r2SCAN-D4//ωB97X-D3(BJ) predicts that a reaction intermediate of SnCl2 + SiF4 → SnClF + SiClF3 (ligand exchange, gas phase) (singlet, with both the old and the new bonds) (remark: not checked against measurements) has a relative enthalpy at 298 K (vs. separated reactants) of 46.0 kJ mol⁻¹.
PBE0-D3(BJ)//ωB97X-D3(BJ) predicts that the prereaction complex for gas-phase formation of Mo(CH3O)2Cl2 and HCl from Mo(CH3O)Cl3 and CH3OH by protonolysis (triplet) (remark: not checked against measurements) has a relative enthalpy at 298 K (vs. separated reactants) of -82.9 kJ mol⁻¹.
PW6B95-D3(BJ)//ωB97X-D3(BJ) predicts that the prereaction complex for gas-phase formation of Pt(CH3CH2O)Cl(CO)2 and HCl from PtCl2(CO)2 and CH3CH2OH by protonolysis (singlet) (remark: not checked against measurements) has a relative enthalpy at 298 K (vs. separated reactants) of -25.0 kJ mol⁻¹.
PW6B95-D3(BJ)//ωB97X-D3(BJ) gives the reactant-complex minimum on the gas-phase potential energy surface for the oxidative addition Ni(CO)3 + N2H4 → Ni(NH2)2(CO)3 (singlet) (remark: not checked against measurements) a relative enthalpy at 298 K (vs. separated reactants) of -51.2 kJ mol⁻¹.
r2SCAN-D4//ωB97X-D3(BJ) gives the reactant complex of the gas-phase oxidative addition RuCl2(CO)2 + N2H4 → Ru(NH2)2Cl2(CO)2 (singlet) (remark: not checked against measurements) a relative enthalpy at 298 K (vs. separated reactants) of -160.1 kJ mol⁻¹.
PW6B95-D3(BJ)//ωB97X-D3(BJ) predicts that the reactant complex of the gas-phase oxidative addition RhCp(CO) + HBr → RhHCpBr(CO) (singlet) (remark: not checked against measurements) has a relative enthalpy at 298 K (vs. separated reactants) of -72.8 kJ mol⁻¹.
PBE0-D3(BJ)//ωB97X-D3(BJ) gives the reactant complex of the gas-phase ligand exchange HfI4 + SiH(CH3)3 → HfHI3 + SiI(CH3)3 (singlet) (remark: not checked against measurements) a relative enthalpy at 298 K (vs. separated reactants) of -39.2 kJ mol⁻¹.
ωB97M-V//ωB97X-D3(BJ) predicts that the product complex of the gas-phase ligand exchange Sn(N(CH3)2)4 + AlCl3 → Sn(N(CH3)2)3Cl + Al(N(CH3)2)Cl2 (singlet) (remark: not checked against measurements) has a relative enthalpy at 298 K (vs. separated reactants) of -235.6 kJ mol⁻¹.
r2SCAN-D4//ωB97X-D3(BJ) gives the reactant complex of the gas-phase protolysis Ta(CH3)3Cl2 + CH3OH → Ta(CH3O)(CH3)2Cl2 + CH4 (singlet) (remark: not checked against measurements) a relative enthalpy at 298 K (vs. separated reactants) of -29.6 kJ mol⁻¹.
PBE0-D3(BJ)//ωB97X-D3(BJ) gives the pre-reaction complex of the gas-phase ligand exchange RhF6 + Ga(CH3)3 → Rh(CH3)F5 + Ga(CH3)2F (quartet) (remark: not checked against measurements) a relative enthalpy at 298 K (vs. separated reactants) of -287.8 kJ mol⁻¹.
PBE0-D3(BJ)//ωB97X-D3(BJ) predicts that the pre-reaction complex of the gas-phase ligand exchange HfH2Cl2 + AlH3 → HfH3Cl + AlH2Cl (singlet) (remark: not checked against measurements) has a relative enthalpy at 298 K (vs. separated reactants) of -178.7 kJ mol⁻¹.
ωB97M-V//ωB97X-D3(BJ) gives the product-complex minimum on the gas-phase potential energy surface for the protolysis GeCl2(NH2)2 + NH3 → GeCl(NH2)3 + HCl (singlet) (remark: not checked against measurements) a relative enthalpy at 298 K (vs. separated reactants) of 23.5 kJ mol⁻¹.
ωB97M-V//ωB97X-D3(BJ) gives the reactant complex of the gas-phase reaction Mo(cyclo[CH2CHCHCHCHCHCH])(CO)2 + Si(CH3)(OSiH3)3 → Mo(cyclo[CH2CHCHCHCHCHCH])(Si(OSiH3)3)(CH3)(CO)2 (singlet; second reactant: a molecular model of a methyl; surface modeled: a low-k organosilicate) (remark: not checked against measurements) a relative enthalpy at 298 K (vs. separated reactants) of -123.7 kJ mol⁻¹.
PBE0-D3(BJ)//ωB97X-D3(BJ) predicts that the reactant complex of the gas-phase ligand exchange SiH(N(CH3)2)3 + AlCl3 → SiCl(N(CH3)2)3 + AlHCl2 (singlet) (remark: not checked against measurements) has a relative enthalpy at 298 K (vs. separated reactants) of -146.2 kJ mol⁻¹.
PBE0-D3(BJ)//ωB97X-D3(BJ) predicts that a reaction intermediate of YCl3 + AlH(CH3)2 → YHCl2 + Al(CH3)2Cl (ligand exchange, gas phase) (singlet, with both the old and the new bonds) (remark: not checked against measurements) has a relative enthalpy at 298 K (vs. separated reactants) of -157.4 kJ mol⁻¹.
PBE0-D3(BJ)//ωB97X-D3(BJ) (ωB97X-V for some structures) gives the reactant complex of the gas-phase reaction Mo(N(CH3)2)4 + cyclo[OSiH2OSiH2] → Mo(OSiH2OSiH2N(CH3)2)(N(CH3)2)3 (singlet; second reactant: a molecular model of a siloxane ring of two Si; surface modeled: silica) (remark: not checked against measurements) a relative enthalpy at 298 K (vs. separated reactants) of -74.0 kJ mol⁻¹.
PBE0-D3(BJ)//ωB97X-D3(BJ) gives the pre-reaction complex of the gas-phase ligand exchange MoH(O)2Br + AlH3 → MoH2(O)2 + AlH2Br (singlet) (remark: not checked against measurements) a relative enthalpy at 298 K (vs. separated reactants) of -104.1 kJ mol⁻¹.
r2SCAN-D4//ωB97X-D3(BJ) gives the product-complex minimum on the gas-phase potential energy surface for the protolysis Ni(CH2CHCH2)2 + CH3SH → Ni(CH2CHCH2)(CH3S) + CH3CHCH2 (singlet) (remark: not checked against measurements) a relative enthalpy at 298 K (vs. separated reactants) of -78.5 kJ mol⁻¹.
ωB97M-V//ωB97X-D3(BJ) gives the product complex of the gas-phase ligand exchange V(N(CH3)2)4 + AlCl3 → V(N(CH3)2)3Cl + Al(N(CH3)2)Cl2 (doublet) (remark: not checked against measurements) a relative enthalpy at 298 K (vs. separated reactants) of -188.4 kJ mol⁻¹.
ωB97M-V//ωB97X-D3(BJ) gives the product complex of the gas-phase protolysis Ta((CH3)3CN)(N(CH3)2)3 + CH3CH(CH3)OH → Ta(CH3CH(CH3)O)((CH3)3CN)(N(CH3)2)2 + HN(CH3)2 (singlet) (remark: not checked against measurements) a relative enthalpy at 298 K (vs. separated reactants) of -122.3 kJ mol⁻¹.
ωB97M-V//ωB97X-D3(BJ) gives the reactant complex of the gas-phase insertion InCl3 + GeH2 → In(GeH2Cl)Cl2 (singlet) (remark: not checked against measurements) a relative enthalpy at 298 K (vs. separated reactants) of -118.4 kJ mol⁻¹.
PBE0-D3(BJ)//ωB97X-D3(BJ) predicts that the product complex of the gas-phase reaction Hf(MeCp)2(CH3)2 + SiH(NH2)3 → HfH(MeCp)(CH3)2 + Si(NH2)3(cyclo[C(CH3)CHCHCHCH]) (singlet; second reactant: a molecular model of a hydride on nitride; surface modeled: silicon nitride) (remark: not checked against measurements) has a relative enthalpy at 298 K (vs. separated reactants) of 89.4 kJ mol⁻¹.
r2SCAN-D4//ωB97X-D3(BJ) gives the prereaction complex for gas-phase formation of Nb(OH)4F and HF from Nb(OH)3F2 and H2O by protonolysis (singlet) (remark: not checked against measurements) a relative enthalpy at 298 K (vs. separated reactants) of -54.0 kJ mol⁻¹.
r2SCAN-D4//ωB97X-D3(BJ) predicts that the prereaction complex for gas-phase formation of Sn(PH2)Cl and HCl from SnCl2 and PH3 by protonolysis (singlet) (remark: not checked against measurements) has a relative enthalpy at 298 K (vs. separated reactants) of -46.2 kJ mol⁻¹.
ωB97M-V//ωB97X-D3(BJ) gives a reaction intermediate of Rh(CH3)2Cl + Al(CH3)3 → Rh(CH3)3 + Al(CH3)2Cl (ligand exchange, gas phase) (singlet, with both the old and the new bonds) (remark: not checked against measurements) a relative enthalpy at 298 K (vs. separated reactants) of -181.4 kJ mol⁻¹.
PW6B95-D3(BJ)//ωB97X-D3(BJ) gives the pre-reaction complex of the gas-phase protolysis HfI4 + HN(CH3)2 → Hf(N(CH3)2)I3 + HI (singlet) (remark: not checked against measurements) a relative enthalpy at 298 K (vs. separated reactants) of -96.8 kJ mol⁻¹.
PBE0-D3(BJ)//ωB97X-D3(BJ) predicts that an intermediate of the gas-phase ligand exchange MoO2Br2 + TiCl4 → MoO2BrCl + TiBrCl3 (singlet, whose only reacting bonds are the old Mo-Br and the new Mo-Cl, off the path) (remark: not checked against measurements) has a relative enthalpy at 298 K (vs. separated reactants) of -4.3 kJ mol⁻¹.
r2SCAN-D4//ωB97X-D3(BJ) predicts that the product complex (PC) for the ligand exchange W(CH3)3Cl3(g) + Al(CH3)3(g) → W(CH3)4Cl2(g) + Al(CH3)2Cl(g) (singlet) (remark: not checked against measurements) has a relative enthalpy at 298 K (vs. separated reactants) of -124.4 kJ mol⁻¹.
PW6B95-D3(BJ)//ωB97X-D3(BJ) predicts that the reactant complex of the gas-phase abstraction Ir(MeCp)(chd) + O → Ir(cyclo[CH2CHCHCHCHCH])(MeCp) + OH (triplet; chd: 1,3-cyclohexadiene) (remark: not checked against measurements) has a relative enthalpy at 298 K (vs. separated reactants) of -177.2 kJ mol⁻¹.
PBE0-D3(BJ)//ωB97X-D3(BJ) gives the reactant complex of the gas-phase ligand exchange Co(tmeda)Cl2 + SiH2I2 → Co(tmeda)ClI + SiH2ClI (quartet; tmeda: tetramethylethylenediamine) (remark: not checked against measurements) a relative enthalpy at 298 K (vs. separated reactants) of -25.6 kJ mol⁻¹.
ωB97M-V//ωB97X-D3(BJ) gives the product complex for the gas-phase abstraction reaction RuH2(PF3)4 + OH → RuH(PF3)4 + H2O (doublet) (remark: not checked against measurements) a relative enthalpy at 298 K (vs. separated reactants) of -184.3 kJ mol⁻¹.
r2SCAN-D4//ωB97X-D3(BJ) gives the reactant complex of the gas-phase abstraction Co(Me-amd)2 + OH → Co(CH3NC(CH2)NCH3)(Me-amd) + H2O (quintet; Me-amd: N,N'-dimethylacetamidinate) (remark: not checked against measurements) a relative enthalpy at 298 K (vs. separated reactants) of -221.8 kJ mol⁻¹.